Crystal; Case; Functional; Remark; Equilibrium charge state [e]
an extra Sn atom in amorphous SiOCN with 11% H; Fermi level at mid-gap; DD-PBE0 on r²SCAN geometries; "not checked against measurements; the glass is a bond-switching model; no lower charge was tried"; 0.00